Computed values

[DFT-PBEsol] MoSeTe in P-6m2 (remark: doubtful): electron band mass = 0.47 m₀
[DFT-PBE] titanium dioxide in Fd-3m, ε_biax = -1.5% in the (110) plane: electron band mass = 0.91 m₀; vs expt.: unstrained TiO2 (anatase, I41/amd): electron mass 1 m_e (single crystal)
[SCAN] ordered Sc0.75In0.25N in P21/m: electron band mass = 0.46 m₀
[DFT-r2SCAN] ordered SrHf0.5Ti0.5O3 in Amm2, ε_biax = -1.5% in the (001) plane (remark: doubtful): electron band mass = 2.68 m₀
[DFT-PBEsol] Ba2BiTaO6 in Amm2 (remark: doubtful): electron band mass = 7.40 m₀
[DFT-r2SCAN] ordered Hf0.25Ti0.75O2 in Cmmm, ε_biax = +1.5% in the (100) plane (remark: doubtful): electron band mass = 1.14 m₀
[DFT (LDA)] Cd3Mg4O7 in Imm2: electron band mass = 0.23 m₀
[r2SCAN+rVV10] Ba2ZrPbO6 in Fm-3m: electron band mass = 0.37 m₀